Simulation summary

- Ta at the (10$\bar{1}$1)[1$\bar{2}$10] symmetric tilt boundary in hexagonal close-packed Ru, substitutional (Ru replaced), solute loading 2.53 atoms per nm²: DFT (r2SCAN) d$_{min}$(Ta-Ru) 2.64 Å, Bader partial charge on the Ta solute 1.41 e, segregation-induced normal expansion of the grain boundary, relative to the undecorated boundary 0.05 Å
- the reaction CCHCHO* + O* → CCHCO* + OH* on Co(0001): optB88-vdW//rev-vdW-DF2 (remark: the same calculation in rev-vdW-DF2 missed its lab check) activation barrier with respect to the separately adsorbed reactants 1.52 eV
- amorphous In-Ga oxide (In:Ga = 1:1), In atom (bonded to 4 O; 3.57 Å from the defect) at an O vacancy (charge 0; the missing O was bonded to 3 In; nearest metals In at 1.8 Å, In at 2.0 Å, In at 2.0 Å, Ga at 3.2 Å and In at 3.6 Å): DFT (r2SCAN) (remark: not checked against measurements; a learned potential made the glass; with the core hole its sign may differ) In 1s XPS binding energy shift (initial-state approximation) referenced to the mean of all In sites in the defect-free film -0.40 eV, initial-state contribution to the In 1s binding energy shift, referenced to the same atom with no defect present 0.09 eV
- cyclo[CCHCHCHCH]* → cyclo[CCCHCHCH]* + H* on Mo(111): harmonic transition-state theory on optB88-vdW//rev-vdW-DF2 (remark: the same calculation in rev-vdW-DF2 missed its lab check on barriers) log10 k$_{f}$(200 °C) in s⁻¹ 8.9, log10 k$_{f}$(300 °C) in s⁻¹ 9.6, log10 k$_{f}$(400 °C) in s⁻¹ 10.1, log10 of the reverse reaction rate per site in s⁻¹ at unit coverages and 300 °C 2.9
- Ga$_{2}$O$_{3}$ in the amorphous state, Ga atom (bonded to 4 O; 2.85 Å from the defect) at an O vacancy holding two H (charge +2; as one H on metal and a hydroxyl; the missing O was bonded to 4 Ga; nearest metals Ga at 1.8 Å, Ga at 2.1 Å, Ga at 2.2 Å, Ga at 2.4 Å and Ga at 3.3 Å): HSE06 on r²SCAN geometries (remark: such values missed their lab check; a learned potential made the glass) NQCC C_Q for Ga-71 12.9 MHz
- monoclinic HfO$_{2}$, C-for-O substitution ($\mathrm{C_{O}}$), on O bonded to 3 Hf at 2.08 Å on average, magnetization 0 μB per cell at charge +4 and 1 μB per cell at charge +3, not the lowest-energy form at charge +4: DD-r²SCAN + one-dimensional multiphonon theory with HSE06 coupling (remark: it has rearranged away from the named sites; from an extrapolated curve; other routes probably dominate; such values missed their lab check badly, and real capture can be far faster) electron capture cross-section σ$_{n}$ at room temperature via direct multiphonon emission, defect charge q = +4 before capture 4.1e-24 cm²
- Σ9 (114)[1-10] symmetric tilt grain boundary in CsCl-type IrAl: DFT (r2SCAN) (remark: not checked against measurements) specific grain boundary energy 1.361 J m-2, ΔV/A 0.48 Å
- gaseous CoCl2Br, name: bromodichlorocobalt: r²SCAN-D4//ωB97X-D3(BJ) (remark: the triplet is spin-contaminated, so the true gap may differ much) quintet-to-triplet electronic energy change 1.12 eV
- an O vacancy near the interface of amorphous Al2O3 on amorphous SiO2, 1.2 Å into the amorphous Al2O3 from interface 2, at a site bonded to 2 Al: DFT (r2SCAN) (remark: one site in one model; a metastable level in HSE06; includes a wider rearrangement of the stack; not converged with the cell's size; a lower structure may be missing; the same calculation in HSE06 missed its lab check) E$_{t}$ − E$_{v}$ (+2/+1), a-Al$_{2}$O$_{3}$ 2.13 eV
- isolated Mo⁰–Sn⁰ atom pair, lowest unrestricted SCF solution located: scalar-relativistic r²SCAN number of excess majority-spin electrons at a distance of 1.4 Å 2, number of excess majority-spin electrons at a distance of 1.5 Å 4, number of excess majority-spin electrons at a distance of 1.6 Å 4, number of excess majority-spin electrons at a distance of 1.8 Å 4
- low-density amorphous InGaZnO$_{4}$ (5.24 g/cm³), In atom (bonded to 5 O; 2.82 Å from the defect) at interstitial H (charge -1; as H on metal; nearest metals Zn at 1.8 Å, In at 1.9 Å, Zn at 2.7 Å, Ga at 2.7 Å and In at 2.8 Å): DFT (r2SCAN) (remark: such values missed their lab check, which had only other elements; a learned potential made the glass; usually not the lowest form at this charge; includes a lasting rearrangement of the glass) ¹¹⁵In C_Q 293 MHz, EFG tensor asymmetry 0.43
- near-interface Si dangling-bond defect (three C neighbors) in the polar-face SiO$_{2}$/4H-SiC stack after substitution of B for the undercoordinated atom, in the 4H-SiC, 0.8 Å away from interface 1 with SiO$_{2}$, Si face (0001): TASK (remark: one site in one model; one charge is only metastable; the same calculation in HSE06 missed its lab check) (0/-1) charge transition level above the VBM of 4H-SiC 3.05 eV, (-1/-2) charge transition level above the VBM of 4H-SiC 3.50 eV
- nitrogen vacancy near the interface of (0001)-oriented Al$_{0.25}$Ga$_{0.75}$N with Al$_{2}$O$_{3}$, Al$_{2}$O$_{3}$/Al$_{0.25}$Ga$_{0.75}$N(0001) (Ga face) interface 1, site in the Al$_{0.25}$Ga$_{0.75}$N 1.5 Å from the interface, 1 Al + 3 Ga neighbours: hybrid DFT (HSE06) (remark: one site in one model; the defect moves or rebonds away from this site; this method missed its lab check) isotropic Ga-69 hyperfine coupling constant of the atom with the largest spin density, charge state +2 1955.0 MHz
- amorphous Si3N4 with 4.3 NH2 and 4.3 NH per nm², tricarbonyl(trimethylenemethane)ruthenium adsorbed on a full inhibitor layer of 2,2,6,6-tetramethyl-3,5-heptanedione (enol) (bound by Hthd + NH2* → C11H19O2* + NH3; 1.7 per nm²), 1.16 nm² cell: r²SCAN+rVV10 (remark: not checked against measurements; one patch of a glass that a learned potential made; the slab has a lower form) E$_{ads}$ of the molecule (negative = bound) -0.52 eV
- CH$_{3}$Br* → CH$_{3}$* + Br* on Si-terminated TiSi(210) (b < c < a): RPBE//rev-vdW-DF2 (remark: not checked against measurements) reaction energy for separately adsorbed reactants and products -0.86 eV
- (0001) facet of LaF$_{3}$, reaction La* + TMEDA(g) → La(TMEDA)* (TMEDA = tetramethylethylenediamine) at a top La atom (originally bonded to 9 F), simulation cell with a 1.33 nm² cross-section parallel to the surface: ωB97M-V//r²SCAN+rVV10 (remark: not checked against measurements) energy change on ligand uptake -1.46 eV
- gaseous SnMe3(acac), name: (acetylacetonato)trimethyltin: ωB97M-V//ωB97X-D3(BJ) C 2p character of the vertically ionized orbital 61 %, O 2p character of the vertically ionized orbital 34 %, root-mean-square radius of the orbital emptied on vertical ionisation 1.8 Å
- Pt(MeCp)Me3 adsorbed on bare Ge(100), with buckled dimers (p(2×2)), 0.78 intact molecules per nm²: rev-vdW-DF2//r²SCAN+rVV10 (remark: the same calculation in r2SCAN+rVV10 missed its lab check; partly dissociated, with a bond stretched by over 18%; at best metastable, as a reacted form is lower in r2SCAN+rVV10) electronic adsorption energy ΔE$_{ads}$, exothermic negative -1.33 eV
- the gas-phase dissociative ionization e⁻ + TeMe(NCO) → Te(NCO) + CH3⁺ + 2 e⁻: r²SCAN-D4//ωB97X-D3(BJ) (remark: not checked against measurements) thermodynamic threshold (T = 0 K) 12.20 eV
- AlN, interstitial C ($\mathrm{C_{i}}$), charge 0, spin 1, about Cs symmetry, nucleus: N with 1 C at 1.31 Å and 2 Al at 1.81 to 1.86 Å, 1.31 Å from the atom with the most spin: r²SCAN on HSE06 geometries (remark: the ground state is unsure) ¹⁴N nuclear quadrupole coupling constant 1.27 MHz, net spin within the atom's Voronoi cell 0.643 electrons
- gaseous Zr(NH2)(NMe2)2, name: amidobis(dimethylamido)zirconium: ωB97M-V without VV10//ωB97X-D3(BJ) (remark: not checked against measurements) electronic contribution to the mean static polarizability 20.8 Å3
- fluorinated α-Al2O3(0001), with 10.2 F per nm², reaction AlH2* + F* → Al vacancy + AlH2F(g) at a top Al atom (originally bonded to 3 F and 3 O), in a rebuilt form of the surface, 1.37 nm² cell: ωB97M-V//r²SCAN+rVV10 (remark: not checked against measurements; a state may be metastable; the starting site has a lower form; the surface has many rebuilt forms, and lower ones may exist) energy change on desorption of the etch product 3.34 eV
- phenol adsorbed on Ir(111), with a quarter layer of O in fcc hollows (2×2), 0.98 intact molecules per nm²: r²SCAN+rVV10 (remark: a bond of the surface opens) total Bader charge summed over the adsorbate atoms, net of nuclear charge 0.58 e, work function change upon adsorption -0.72 eV
- a-In–Ga–Zn–O with cation ratio In:Ga:Zn = 1:3:6, Zn atom (bonded to 5 O; to 4 O without the defect; 3.70 Å from the defect) at an O vacancy (charge 0; the missing O was bonded to 1 Ga and 3 Zn; nearest metals Ga at 1.6 Å, Zn at 1.6 Å, Zn at 1.9 Å, Zn at 2.5 Å and Zn at 3.3 Å): LAK on r²SCAN geometries (remark: such values missed their lab check; a learned potential made the glass) ⁶⁷Zn NQCC (C_Q) -18.8 MHz
- F-covered RuAl(110) (9.0 F/nm² on the terrace), etch step *AlF2 + *F → AlF3(g) (the Al is an adatom, and takes F from the terrace), simulation cell with a 1.00 nm² cross-section parallel to the surface: r²SCAN+rVV10 (remark: not checked against measurements; other bonds change too; r2SCAN+rVV10's magnetism here may be an artefact) activation barrier relative to the initial state 0.68 eV, E$_{a}$,rev (from the adsorbed products) 0.51 eV, maximum energy climb along the path through desorption, from any state to a later one 2.11 eV
- zinc-blende ZnS (space group F$\bar{4}$3m), Sn-for-Zn substitution ($\mathrm{Sn_{Zn}}$), total magnetization (μB): 1 for q = +1, 0 for q = 0: DFT (r2SCAN) (remark: from an extrapolated curve; such barriers missed their lab check, and real ones can be far lower) classical electron capture barrier at charge +1 from the configuration coordinate diagram 0.32 eV
- t-phase (P42/nmc) ZrO$_{2}$ with an uncompensated O-vacancy concentration of 3.12% of O sites, fully relaxed Zr$_{32}$O$_{62}$ supercell: r²SCAN+rVV10 average Bader charge per Zr atom 2.62 e, average Bader charge per O atom -1.35 e
- interstitial F at the coincidence interface of Al-terminated θ-CuAl2(001) with O-terminated α-quartz SiO2(0001), most favorable segregation site, 1 solute per 1.08 nm², supercell with 3:5 surface cells, rotation angle 15°, in-plane strains in SiO$_{2}$ of 3.5% and -0.4%: DFT (r2SCAN) (remark: an idealized interface, with no sites tried inside the SiO2; the partner has distorted) shortest F–Al interatomic distance involving the solute 1.81 Å, fluorine solute atomic volume from Voronoi analysis 16.8 Å3
- Si(001)–Si$_{4}$O$_{5}$N$_{2}$ interface, Si atom (bonded to 3 Si at 2.27 to 2.36 Å; 0.0 Å from the defect's centre; 1.4 Å into the Si from the interface) at a Si dangling bond (backed by three Si, a model of the Pb1 centre) (charge +1; 1.4 Å into the Si from the interface) in a stack: hybrid DFT (HSE06) (remark: one small model of the interface) q_Si (IAO, ground state) 0.18 e
- one magnesium atom on an unsupported hexagonal BN monolayer with a 21.8° tilt boundary of five- and seven-membered rings, with B-B bonds, deposited from above, final relaxed position: r²SCAN+rVV10 Bader partial charge of magnesium 0.26 e, Hirshfeld moment on Mg 0.00 Bohr magnetons, total magnetization 0 Bohr magnetons, nearest-neighbour Mg–B distance 2.92 Å
- gaseous InCl2(OEt), name: dichloro(ethoxo)indium: binary-encounter-Bethe (BEB) theory on Hartree-Fock orbitals with an ωB97M-V threshold (remark: not checked against measurements) peak value of the total electron ionisation cross-section Q$_{ion}$ 16.3 Å², electron energy at the peak of the ionisation cross section 79 eV
- Ir adatom on free-standing 1L 1H-MoSe$_{2}$ with one top-face Se atom exchanged for O, deposited from above, final relaxed position: r²SCAN+rVV10 (remark: this method missed its lab check) atom height above the monolayer mid-plane 2.27 Å